Within DFT-r2SCAN, AlMoFe2 (Fm-3m, No. 225) is found to have an atomic volume of 13.0 Å^3/atom.
Within DFT-r2SCAN, NiMg2CaGe3 (C2/m, No. 12) is found to have an atomic volume of 18.8 Å^3/atom.
Within DFT-r2SCAN, ZnV3 (Pm-3n, No. 223) is found to have an atomic volume of 13.8 Å^3/atom.
SnZn2Se4 (I-4, No. 82) was studied in DFT-r2SCAN, where its atomic volume equals 25.6 Å^3/atom.